Pd2Au3CuIn3 (space group P-62m), at 5 GPa by GGA-PBEsol → V/N 16.5 Å³ per atom
Fe4PtPd3 (space group C2/m) by EAM (force field) → V/N 13.2 Å³ per atom